Computed values

the reaction SiHF3* → SiF3* + H* on Mo(110) was studied in harmonic transition-state theory on RPBE//rev-vdW-DF2 (remark: it probably has a faster way to split; no saddle, as the path falls straight to the products), where its log10 of the backward rate constant in s⁻¹ (300 °C, per site at unit coverages) equals 2.0 and its log10 of the reaction probability per collision from the gas (300 °C) equals -4.6.
scission of surface-bound BHOH into surface-bound BH and OH on Ru(0001) was studied in harmonic transition-state theory on r2SCAN+rVV10//rev-vdW-DF2 (remark: the same calculation in rev-vdW-DF2 missed its lab check on barriers), where its log10 of the backward rate constant in s⁻¹ (300 °C, per site at unit coverages) equals 5.6.